Calculations on FeB (space group Cmcm) with PBEsol+DMFT yield a long-time d-shell moment in the paramagnet (maximum over sites) of 0.800 Bohr magnetons and a max. instantaneous d moment of 1.839 Bohr magnetons. Calculations on the Mg_Tl defect in SnMnTl2Te4 (space group I-42m) (substitution level 1/8) with PBEsol+DMFT (remark: not the ground state) yield a long-time d-shell moment in the paramagnet (maximum over sites) of 4.792 Bohr magnetons and a max. instantaneous d moment of 4.814 Bohr magnetons. Calculations on Hf3Mn2Pd (space group P4/mmm) with PBEsol+DMFT yield a long-time d-shell moment in the paramagnet (maximum over sites) of 0.261 Bohr magnetons, a max. instantaneous d moment of 1.798 Bohr magnetons and a mass enhancement m*/m of 1.268. With PBEsol+DMFT, we obtain for VTi2Si2Ge (space group Cmmm) a long-time d-shell moment in the paramagnet (maximum over sites) of 0.224 Bohr magnetons, a max. instantaneous d moment of 1.835 Bohr magnetons and a mass enhancement m*/m of 1.195. Calculations on GaCrCu2O4 (space group C2/m) with PBEsol+DMFT yield a long-time d-shell moment in the paramagnet (maximum over sites) of 2.915 Bohr magnetons and a max. instantaneous d moment of 3.058 Bohr magnetons. Calculations on AgCo (space group P-3m1) with PBEsol+DMFT yield a long-time d-shell moment in the paramagnet (maximum over sites) of 1.564 Bohr magnetons and a max. instantaneous d moment of 1.847 Bohr magnetons. Calculations on the O_i^0 defect in MnZnAsO (space group P4/nmm) (simulation box of 32 atoms) with PBEsol+DMFT yield a long-time d-shell moment in the paramagnet (maximum over sites) of 4.640 Bohr magnetons and a max. instantaneous d moment of 4.678 Bohr magnetons. Calculations on the (100) surface of HfMn2P2 (space group I4/mmm) (5.7 Å film) with PBEsol+DMFT yield a long-time d-shell moment in the paramagnet (maximum over sites) of 2.850 Bohr magnetons and a max. instantaneous d moment of 3.167 Bohr magnetons. Calculations on PtFeMnTi (space group F-43m) with PBEsol+DMFT yield a long-time d-shell moment in the paramagnet (maximum over sites) of 3.601 Bohr magnetons and a max. instantaneous d moment of 3.746 Bohr magnetons. Calculations on the Vac_Ca^0 defect (12-fold site) in Mn2Cu2Ca3As4 (space group P-3m1) (simulation box of 33 atoms) with PBEsol+DMFT yield a long-time d-shell moment in the paramagnet (maximum over sites) of 3.905 Bohr magnetons and a max. instantaneous d moment of 4.005 Bohr magnetons. With PBEsol+DMFT, we obtain for Ni substituting for Mn (site 1 of 2) in RuMn3S6 (space group R-3) (1 in 9) (remark: not the ground state) a long-time d-shell moment in the paramagnet (maximum over sites) of 3.726 Bohr magnetons and a max. instantaneous d moment of 3.888 Bohr magnetons. Calculations on the Vac_S^0 defect (4-fold site) in Bi2MnMgS4Cl2 (space group C2/m) (simulation box of 30 atoms) with PBEsol+DMFT (remark: not the ground state) yield a long-time d-shell moment in the paramagnet (maximum over sites) of 4.801 Bohr magnetons and a max. instantaneous d moment of 4.822 Bohr magnetons.